Crystal; Theory; Computed band gap E_g [eV]; experiment
rh-In₂O₃; HSEsol; 2.8; band gap = 3.0 eV (corundum type, approximate)